Computed values

LAK run on monoclinic Sc3B4N7 (space group Cm), external pressure of 2 GPa finished: effective mass of electrons = 0.62 m₀
PBE run on rhombohedral BaAl2TiO6 (space group R32), external pressure of 4.5 GPa finished: effective mass of electrons = 1.06 m₀
PBE run on monoclinic Na2NiTiO4 (space group P2/m) (remark: doubtful) finished: effective mass of electrons = 1.79 m₀
LDA run on La2Ag2Ti3O10 (space group I4/mmm) finished: effective mass of electrons = 0.56 m₀
PBEsol run on tetragonal BaO2 finished: effective mass of electrons = 0.56 m₀
LDA run on orthorhombic ZrTiO4 (space group Pmn21), ε_biax = -1% in the (001) plane finished: effective mass of electrons = 0.93 m₀
r2SCAN run on cubic AgTaO3, ε_biax = -1% in the (001) plane finished: effective mass of electrons = 0.35 m₀
r²SCAN+D3(BJ) run on tetragonal Ga2S2Te (space group I41md), ε_biax = +3.6% in the (001) plane finished: effective mass of electrons = 0.51 m₀
LDA run on GeBi3SbTe7 (space group P3m1) (remark: doubtful: the gap is so narrow that the bands may be inverted) finished: effective mass of electrons = 0.09 m₀
PBEsol run on triclinic Hf2Sn2SeS7 (space group P1), biaxially strained by +1.5% in the (001) plane, cell otherwise fixed (remark: doubtful: the gap is so narrow that the bands may be inverted) finished: effective mass of electrons = 0.48 m₀
PBE+D3(BJ) run on Mo4Se4TeS3 (space group Cm) (remark: doubtful) finished: effective mass of electrons = 0.59 m₀
PBE run on rhombohedral Li2TaNbO6 (space group R3) (remark: doubtful) finished: effective mass of electrons = 1.43 m₀
LDA+U run on monoclinic CuBiBr2I2 (space group P2/m), external pressure of 1.5 GPa (remark: doubtful) finished: effective mass of electrons = 0.39 m₀
PBE run on rhombohedral Tl6TeO6 (space group R-3) finished: effective mass of electrons = 0.46 m₀
PBE+D2 run on tetragonal Mg2CdZnS4 (space group P4mm) (remark: doubtful) finished: effective mass of electrons = 0.31 m₀
GFN1-xTB (tight binding) run on HfSi7C8 (space group R3m) (remark: doubtful) finished: effective mass of electrons = 3.62 m₀